Simulation summary

compound; symmetry; system; functional; remark; result
Σ13 (510)[001] symmetric tilt grain boundary in bcc W; -; -; PBEsol + SOC + Landauer transport; the same calculation in r2SCAN missed its lab check; "specific resistance 0.927 fΩ m²; average electron reflection coefficient 43.0 %; ballistic Landauer conductance per unit area 0.4637 ×10¹⁵ S/m²"
amorphous gallium-zinc oxide (1:5 Ga:Zn); -; "Zn atom (neighbours O at 1.95, 1.98, 2.03 and 2.13 Å; nearest metal Zn at 2.87 Å; 3.05 Å from the defect) at an O vacancy (charge +1; the missing O was bonded to 4 Zn; nearest metals Zn at 1.8 Å, Zn at 2.3 Å, Zn at 2.5 Å, Zn at 2.7 Å and Zn at 3.1 Å)"; LAK on r2SCAN geometries; "a learned potential made the glass; it may ionize in a larger cell; this form is never the stable one in HSE06"; "s-projected atomic spin population (PAW sphere) 0.005 electrons; p-electron spin moment of the atom within its PAW sphere 0.004 electrons; d-projected spin population within the atomic PAW sphere 0.005 electrons"
wurtzite-type Al₀.₆₇Sc₀.₃₃N doped with silicon on 8.33% of the cation sites and carbon on 8.33% of the anion sites; -; stress-free, one quasi-random Al28Sc16Si4C4N44 cell; r2SCAN; not checked against measurements; "a-axis length 3.270 angstrom; lattice constant c 4.974 angstrom"
a proton bound to N at the 180° domain wall on (11-20) in wurtzite AlN; -; the armchair inversion boundary, charge +1, one defect per 107 Å² of wall; r2SCAN on r2SCAN+rVV10 geometries; "not checked against measurements; the defect partly reverses its neighbours; uncorrected for its images' field, which can attract the wall"; "defect binding energy at the domain wall, where positive values favor binding 0.421 eV; abs(E_domain 1 − E_domain 2) of the defect 0.000 eV"
a-HfO₂ with an OH site density of 6.7 sites/nm²; -; bis(dimethylamino)dimethylsilane adsorbed, 1.19 nm² cell; transition-state theory on r2SCAN+rVV10; "not checked against measurements; one patch of a glass that a learned potential made"; "Arrhenius activation energy for molecular desorption (250 °C) 1.10 eV; log₁₀ of the Arrhenius prefactor for desorption of the intact molecule, in s⁻¹, at 250 °C 19.9; log10 of the molecular desorption rate constant in s⁻¹ at 150 °C 6.8; log10 of the molecular desorption rate constant in s⁻¹ at 250 °C 9.3; log10 of the molecular desorption rate constant in s⁻¹ at 350 °C 11.0; log10 of the molecular desorption rate constant in s⁻¹ at 450 °C 12.2"
amorphous In-Ga oxide (In:Ga = 1:1); -; Ga atom (bonded to 4 O at 1.85 to 1.89 Å), defect-free, quenched sample 3; r2SCAN; "such values missed their lab check; a learned potential made the glass"; "⁷¹Ga quadrupolar coupling constant C_Q 9.9 MHz; asymmetry parameter of the nuclear quadrupole interaction 0.67"
gaseous IrCp(py); -; name: (cyclopentadienyl)(pyridine)iridium; B2GP-PLYP-D3(BJ)//ωB97X-D3(BJ); not checked against measurements; "vertical ionization potential 7.42 eV; AIE (cation rearranges) 6.75 eV"
otherwise clean 2×1-reconstructed Si(001) under an in-plane strain of −1.5%; -; "reaction PH2* → PH* + H* (decomposition of an adsorbed fragment; the group's H moves to a surface Si atom that is two bonds from its site, and its P atom bonds to a surface Si atom that is two bonds from its site) at the two atoms of one dimer (Si-PH2 and Si-H), 2.29 nm² cell"; r2SCAN+rVV10; "this method missed its lab check on barriers; a bare dimer is flat rather than buckled in some state"; "energy barrier 0.86 eV; activation energy of the reverse reaction 1.26 eV"
HF/IrSi(011), Si-terminated, axes b < a < c; -; -; RPBE//rev-vdW-DF2; the same calculation in rev-vdW-DF2 missed its lab check on binding energies; "harmonic Gibbs free energy of adsorption at 10 Pa and 200 °C 0.82 eV; harmonic Gibbs free energy of adsorption at 10 Pa and 300 °C 1.01 eV; harmonic Gibbs free energy of adsorption at 10 Pa and 400 °C 1.19 eV"
CC(O)CHC(CF₃)O* → CHC(CF₃)O* + CCO* on Ru(0001); -; -; harmonic transition-state theory on RPBE//rev-vdW-DF2; -; "decadic logarithm of the forward rate coefficient in s⁻¹ at 200 °C 11.8; decadic logarithm of the forward rate coefficient in s⁻¹ at 300 °C 12.2; decadic logarithm of the forward rate coefficient in s⁻¹ at 400 °C 12.5; log10 kb (s⁻¹ per site, unit coverages) at 300 °C 2.3"
InP; -; gold substitutional on indium, net spin 1 μB at charge -1 and 0 μB at charge -2; HSE06; such values missed their lab check; "full width at half maximum of the emission band at 0 K for electron capture at charge -1 0.12 eV; spectral width of the emission at T = 0 K (h⁺ capture, initial q = -2) 0.12 eV"
reaction [Au(H₂O)₂]⁺ + Cl⁻ ⇌ [AuCl(H₂O)] + H₂O in aqueous solution; -; -; ωB97M-V/SMD//B3LYP-D4 with no outer waters; "this method missed its lab check; the method's mean absolute error on like measurements is 8.1 log units"; "log₁₀ K_bind (25 °C) 18.1; standard reaction Gibbs energy at 25 °C -103.5 kJ mol⁻¹"
SiCl4 adsorbed on Cu(111); -; -; r2SCAN+rVV10//rev-vdW-DF2; the same calculation in rev-vdW-DF2 missed its lab check; "surface binding energy of the adsorbate, Eb (negative if bound) -0.52 eV; reaction energy to form it from the gases HCl, SiH₄ and H₂ -3.84 eV"
HfZrO4; Pc; C on O's site next to Si on Hf's site, polar orthorhombic phase, Hf and Zr in alternate (001) planes, charge +4, at a 4-fold site of O, C1 symmetry, local vibrational mode: the 2nd highest of 5, mainly a stretch of O-C; r2SCAN; -; "KE(defect C)/KE(mode) 0.66; mode kinetic energy fraction on O at 1.28 Å from the defect C atom (higher value of 2 such neighbors) 0.27; KE(O)/KE(mode) for O at 1.28 Å from defect C (lower ratio of 2 such atoms) 0.05"
Ca and Ta co-doped wurtzite AlN (4.17% and 2.08% of cation sites, respectively); -; stress-free, one quasi-random Al45Ca2TaN48 cell; HSE06 on r2SCAN+rVV10 geometries; this method missed its lab check; calculated band gap Eg (counting any defect levels) 4.0 eV
Rh; Fm3̄m, #225; H atoms dispersed at random in the lattice interstices, 2.9 per 100 lattice sites; PBEsol; -; "mass per unit volume 12.6 g/cm^3; (V − V_perfect)/V_perfect at equal number of lattice sites (uncertainty ≥ 0.5 pp) 0.6 %"
gas-phase reaction Si2Cl6 + H2O → SiCl3(OH) + SiHCl3; -; -; CCSD(T)//PBE0-D3(BJ); "not checked against measurements; the barrier from the reactants' complex may be much higher"; enthalpy of activation at 298 K (one step, relative to separated reactants) 159.6 kJ mol⁻¹
Gd-doped wurtzite GaN with Gd on 8.33% of cation sites; -; (0001) film at -3% biaxial strain, one quasi-random Ga44Gd4N48 cell; PBEsol; the same calculation in r2SCAN+rVV10 missed its lab check; "ε∞,⊥ 5.97; optical dielectric constant along the c-axis 6.35"
ZnO; -; gold substitutional on zinc, charge 0, spin 1/2, about Cs symmetry, nucleus: O with 4 Zn at 1.98 Å, 3.23 Å from the atom with the most spin; HSE06; rough, as it's sensitive to the k-mesh; "¹⁷O A-tensor eigenvalue of smallest magnitude -4.36 MHz; intermediate-magnitude principal value of the ¹⁷O hyperfine tensor -4.44 MHz; oxygen-17 hyperfine interaction tensor eigenvalue farthest from zero -8.45 MHz; core-polarisation term of the isotropic ¹⁷O HFCC 0.87 MHz"
amorphous InGaZnO4 of low density (5.53 g/cm³); -; "O atom (bonded to 1 Ga and 2 Zn; 3.81 Å from the defect) at interstitial H (charge +1; as a hydroxyl; nearest metals Ga at 2.5 Å, In at 2.7 Å, In at 2.7 Å, In at 2.8 Å and Zn at 3.1 Å)"; LAK on r2SCAN geometries; "such values missed their lab check; a learned potential made the glass"; C_Q (e²qQ/h) of ¹⁷O 5.11 MHz
single K atom on freestanding 1H-MoSe₂ monolayer with an Se divacancy formed by removing the top and bottom Se atoms of one column; -; -; rev-vdW-DF2 on r2SCAN+rVV10 geometries; the same calculation in r2SCAN+rVV10 missed its lab check; "binding energy at the most stable site, relative to the free atom (positive = bound) 2.31 eV; lowest-energy-site energy with respect to an adatom on the pristine monolayer -1.04 eV"
a-SiO₂ with an OH site density of 4.1 sites/nm²; -; reaction O-H* + Al(iBu)3 → O-Al(iBu)2* + isobutane (Al(iBu)3 = triisobutylaluminium), 1.45 nm² cell, gas at 10 Pa; transition-state theory on optB88-vdW//r2SCAN+rVV10; "r2SCAN+rVV10 missed its lab check on sticking probabilities; one patch of a glass that a learned potential made; the adsorbed and transition states count from slightly different forms of the surface; the reference surface relaxed to a lower form; the slab has a lower form"; "Arrhenius parameter Ea for the rate constant from the adsorbed state at 250 °C 0.33 eV; log10 of the rate constant from the adsorbed state in s⁻¹ at 250 °C 8.5"
La-doped wurtzite GaN with La on 8.33% of cation sites; -; (0001) film at +3% biaxial strain, one quasi-random Ga44La4N48 cell, single domain; PBEsol; the same calculation in r2SCAN+rVV10 missed its lab check; clamped-film piezoelectric coefficient d33,f along the film normal 4.68 pm/V
In-Ga-Zn oxide (amorphous, 5:1:3 metal atomic ratio); -; "O atom (bonded to 3 In and 1 Zn; 2.58 Å from the defect) at interstitial H (charge -1; as a hydroxyl; nearest metals Zn at 2.4 Å, Zn at 2.5 Å, In at 2.5 Å, In at 2.9 Å and In at 3.3 Å)"; r2SCAN; "not checked against measurements; a learned potential made the glass; it may ionize in a larger cell; metals trap two of the electrons, and in HSE06 such forms are almost never as stable as charge +1; includes a lasting rearrangement of the glass; without the cell's charged background, about 0.2 eV higher per unit of positive charge; with the core hole its sign may differ"; "O 1s binding energy shift in the initial-state approximation, relative to the O mean in the pristine film -0.10 eV; initial-state oxygen 1s core-electron binding energy minus that of the same atom without the defect 0.11 eV"